{"compound": "Y₂GeO₅", "space_group": "C2/c", "system": "arsenic substituting for germanium (As(Ge)), sublattice concentration 1/4", "method": "PBEsol", "total magnetization of the cell [μB]": 1, "largest atomic spin magnetic moment [μB]": 0.220}
{"compound": "intermetallic BaSrPt", "space_group": "F4̄3m", "system": "gold substituting for platinum (Au(Pt)), sublattice concentration 1/8", "method": "r2SCAN", "remark": "doubtful", "total magnetization of the cell [μB]": 0.500, "largest atomic spin magnetic moment [μB]": 0.047}
{"compound": "magnesium aluminum oxide (MgAl₂O₄)", "space_group": "I4₁/amd", "system": "tungsten substituting for magnesium (W(Mg)), sublattice concentration 1/4", "method": "AM05", "total magnetization of the cell [μB]": 4, "largest atomic spin magnetic moment [μB]": 1.579}
{"compound": "ordered GaTe₀.₅Se₀.₅", "space_group": "P6̄m2", "system": "antimony substituting for tellurium (Sb(Te)), sublattice concentration 1/8", "method": "LDA", "remark": "doubtful", "total magnetization of the cell [μB]": 0.000, "largest atomic spin magnetic moment [μB]": 0.000}
{"compound": "scandium indium aluminum nitride (Sc₂In₃AlN₆)", "space_group": "Cm", "system": "neutral interstitial nitrogen (Nᵢ), supercell of 24 atoms", "method": "HLE17", "total magnetization of the cell [μB]": 0.999, "largest atomic spin magnetic moment [μB]": 0.296}
{"compound": "Ga₈TeSe₄S₃", "space_group": "P3m1", "system": "tin substituting for gallium (Sn(Ga)) (site 1 of 8), sublattice concentration 1/24", "method": "rVV10", "remark": "doubtful", "total magnetization of the cell [μB]": 0.247, "largest atomic spin magnetic moment [μB]": 0.042}
{"compound": "Li₅HF₄", "space_group": "R3̄m", "system": "neutral lithium-site vacancy (V(Li)) (site 2 of 3), supercell of 40 atoms", "method": "r2SCAN", "total magnetization of the cell [μB]": 1, "largest atomic spin magnetic moment [μB]": 0.251}
{"compound": "LuScS2Br2", "system": "neutral Lu vacancy in a sheet, 36-atom cell", "method": "BEEF-vdW", "remark": "doubtful: the moment doesn't fit the electron count, so bands are partly filled on this k-mesh", "total magnetization of the cell [μB]": 2.001, "largest atomic spin magnetic moment [μB]": 0.410}
{"compound": "CdZnGeO₄", "space_group": "Cm", "system": "nitrogen substituting for oxygen (N(O)) (site 4 of 8), 12.5% N substitution", "method": "r2SCAN", "total magnetization of the cell [μB]": 1, "largest atomic spin magnetic moment [μB]": 0.567}
{"compound": "α-MoO₃", "system": "iron substituting for molybdenum (Fe(Mo)), 25% Fe substitution", "method": "EV93", "total magnetization of the cell [μB]": 2.005, "largest atomic spin magnetic moment [μB]": 1.327}
{"compound": "zinc oxide (ZnO₂)", "space_group": "Pa3̄", "system": "niobium substituting for zinc (Nb(Zn)), sublattice concentration 1/8", "method": "r²SCAN+rVV10", "total magnetization of the cell [μB]": 3, "largest atomic spin magnetic moment [μB]": 0.638}
{"compound": "Rh2O3(II)-type Al₂O₃", "system": "zinc substituting for aluminum (Zn(Al)), sublattice concentration 1/16", "method": "r²SCAN+rVV10", "remark": "doubtful: the cell isn't fully relaxed", "total magnetization of the cell [μB]": 1, "largest atomic spin magnetic moment [μB]": 0.204}
{"compound": "wurtzite MgSe", "system": "silicon substituting for selenium (Si(Se)), sublattice concentration 1/36", "method": "PBEsol", "total magnetization of the cell [μB]": 2, "largest atomic spin magnetic moment [μB]": 0.720}
{"compound": "barium aluminum oxide (BaAl₂O₄)", "space_group": "Ama2", "system": "neutral barium-site vacancy (V(Ba)), supercell of 42 atoms", "method": "vdW-DF", "total magnetization of the cell [μB]": 2, "largest atomic spin magnetic moment [μB]": 0.287}
{"compound": "Sr2NiWO6", "space_group": "I4/m", "system": "Cu substituting for Ni, 1 in 4", "method": "PBEsol", "remark": "doubtful: the cell isn't fully relaxed", "total magnetization of the cell [μB]": 5.005, "largest atomic spin magnetic moment [μB]": 1.566}
{"compound": "alpha-NiMoO4", "space_group": "C2/m", "system": "Al substituting for Ni (site 1 of 2), 1 in 4", "method": "PBEsol", "total magnetization of the cell [μB]": 5, "largest atomic spin magnetic moment [μB]": 1.425}
{"compound": "stannite Cu₂CdSnS₄", "system": "palladium substituting for copper (Pd(Cu)), sublattice concentration 1/8", "method": "r²SCAN+rVV10", "remark": "doubtful", "total magnetization of the cell [μB]": 0.407, "largest atomic spin magnetic moment [μB]": 0.178}
{"compound": "h-TiAl₂", "system": "manganese substituting for aluminum (Mn(Al)) (site 1 of 3), sublattice concentration 1/24", "method": "HSE06", "remark": "doubtful", "total magnetization of the cell [μB]": 3.315}
{"compound": "MoOCl4", "space_group": "I4", "system": "N substituting for O, 1 in 4", "method": "r²SCAN+D3(BJ)", "total magnetization of the cell [μB]": 1, "largest atomic spin magnetic moment [μB]": 0.229}
{"compound": "Al₂SSe₂", "space_group": "I4₁md", "system": "antimony substituting for sulfur (Sb(S)), sublattice concentration 1/6", "method": "r2SCAN", "total magnetization of the cell [μB]": 1, "largest atomic spin magnetic moment [μB]": 0.364}
{"compound": "BaHBr₂", "space_group": "P2/m", "system": "neutral hydrogen-site vacancy (V(H)), supercell of 32 atoms", "method": "TASK", "total magnetization of the cell [μB]": 0.994, "largest atomic spin magnetic moment [μB]": 0.395}
{"compound": "magnesium zirconium niobium oxide (MgZrNb₂O₈)", "space_group": "P2", "system": "neutral niobium-site vacancy (V(Nb)) (site 2 of 2), supercell of 48 atoms", "method": "PBEsol", "total magnetization of the cell [μB]": 5, "largest atomic spin magnetic moment [μB]": 1.125}
{"compound": "chalcopyrite AgAlTe₂", "system": "vanadium substituting for aluminum, sublattice concentration 1/8", "method": "r2SCAN", "total magnetization of the cell [μB]": 2, "largest atomic spin magnetic moment [μB]": 2.099}
{"compound": "orthorhombic BeSiN₂", "space_group": "Pna2₁", "system": "cobalt substituting for beryllium (Co(Be)), sublattice concentration 1/8", "method": "LDA", "total magnetization of the cell [μB]": 3, "largest atomic spin magnetic moment [μB]": 2.165}
{"compound": "beta-Na₂ThF₆", "system": "sulfur substituting for fluorine (S(F)) (3-fold site), sublattice concentration 1/18", "method": "r²SCAN+D3(BJ)-ATM", "total magnetization of the cell [μB]": 1, "largest atomic spin magnetic moment [μB]": 0.724}
{"compound": "In7Te10", "space_group": "R32", "system": "Ti substituting for In (site 1 of 3), 1 in 14", "method": "r²SCAN+rVV10", "total magnetization of the cell [μB]": 1, "largest atomic spin magnetic moment [μB]": 0.969}
{"compound": "strontium vanadium oxide (Sr₃V₂O₈)", "space_group": "R3̄m", "system": "zinc substituting for vanadium (Zn(V)), sublattice concentration 1/4", "method": "SCAN+rVV10", "total magnetization of the cell [μB]": 3, "largest atomic spin magnetic moment [μB]": 0.607}
{"compound": "gallium sulfide (Ga₂S₃)", "space_group": "I4₁md", "system": "germanium substituting for gallium (Ge(Ga)), sublattice concentration 1/16", "method": "r²SCAN+rVV10", "total magnetization of the cell [μB]": 1, "largest atomic spin magnetic moment [μB]": 0.206}
{"compound": "sodium bismuth hafnium oxide (NaBiHf₂O₆)", "space_group": "R3", "system": "phosphorus substituting for oxygen (P(O)) (2-fold site), sublattice concentration 1/18", "method": "DD-r²SCANH", "total magnetization of the cell [μB]": 1}
{"compound": "B₂PSb", "space_group": "R3m", "system": "neutral fluorine interstitial (Fᵢ), supercell of 32 atoms", "method": "PBEsol", "remark": "doubtful: the moment doesn't fit the electron count, so bands are partly filled on this k-mesh", "total magnetization of the cell [μB]": 0.556, "largest atomic spin magnetic moment [μB]": 0.047}
{"compound": "Ag2ZnI4", "space_group": "Pmn21", "system": "Bi substituting for Zn, 1 in 4", "method": "r2SCAN", "total magnetization of the cell [μB]": 1, "largest atomic spin magnetic moment [μB]": 0.441}
{"compound": "rubidium calcium vanadium chloride (RbCaVCl₆)", "space_group": "P312", "system": "neutral interstitial chlorine (Clᵢ), supercell of 27 atoms", "method": "AM05", "total magnetization of the cell [μB]": 5, "largest atomic spin magnetic moment [μB]": 1.620}